crystal & space group & system & theory & remark & result \\
\hline
AgSeO3 & P21/m & sheet, 1 layer & optB86b-vdW & - & density of states within about 0.2 eV of the Fermi level 0.621 states/eV per atom \\
Zn3Mg2S4Se & I-4m2 & (100)-oriented surface, t_film = 5.8 Å & PBEsol+D3(BJ) & - & electron affinity 3.13 eV \\
vanadium nickel phosphide V4Ni2P3 & Amm2 & (010)-oriented surface, t_film = 20.9 Å & HISS & - & computed band gap 0.00 eV \\
titanium aluminum vanadium carbide TiAlV2C4 & C2/m & - & MACE-MPA-0 (machine-learned potential) & - & energy of formation -0.33 eV per atom \\
rubidium titanium antimonide Rb2TiSb2 & Ibam & - & HSE & - & energy of formation -0.53 eV per atom \\
HfIrCu4 intermetallic & F-43m & - & r²SCAN & - & lattice constant a 6.792 Å \\
CrTi2CN2 & Immm & - & PBEsol+DMFT & - & largest lasting moment of a d shell in the paramagnet 1.938 μB; largest instantaneous moment of a d shell 2.492 μB \\
francium potassium chloride FrKCl2 & R-3m & - & HSE & - & computed widest gap near the Fermi level 5.774 eV; computed gap between filled and empty levels 5.774 eV \\
La3GeS2 & P-3m1 & - & HSE & doubtful: it includes the strain energy of another functional's geometry & energy of formation -1.89 eV per atom \\
MnCo2Se6 & C2/m & sheet, 1 layer & rVV10 & - & work function 5.47 eV \\
LaSc5Zn4 intermetallic & P4/mmm & (110)-oriented surface, t_film = 7.0 Å & GGA-PBEsol & - & surface energy 1.30 J/m² \\
BaPdAgZn intermetallic & R3m & (11-20)-oriented surface, t_film = 11.2 Å & rev-vdW-DF2 & - & density of states within about 0.2 eV of the Fermi level 0.480 states/eV per atom \\